Calculated properties

At the GGA-PBEsol level, a neutral Al vacancy (site 1 of 2) in ZnAl4GeN6 in Cm (36-atom cell) shows a net spin magnetisation per cell of 2.946 Bohr magnetons and a maximum spin magnetic moment on a single atom of 0.567 Bohr magnetons.

According to GGA-PBEsol, In2 P2 Sr1 in R3̄m has a minimum optical phonon frequency ω_min at the Γ point (imaginary modes negative) of 61.64 cm^-1.

According to MVS, the (100) surface plane of Ge2 Hf1 Sc2 in P4/mbm (14.2 Å thick film) has a density of states within about 0.2 eV of the Fermi energy of 0.908 states/eV per atom.

At the GGA-PBEsol level, neutral ruthenium on the iridium site in Ir1 O4 Ru1 in Cmmm (24-atom cell, μi = μi(pure element)) shows a ΔEf of -0.7 eV.